Ta_3 cluster on β-Si3N4(10-10) with 4.5 NH2 and 4.5 NH groups per nm², lowest-energy structure found, unreacted with the surface / r2SCAN+rVV10 (remark: this method missed its lab check; may include a change of the surface itself; rests on an intact structure that is metastable against reacting with the surface; the flat form isn't level) / energy to remove one atom from the cluster as an isolated adatom 4.58 eV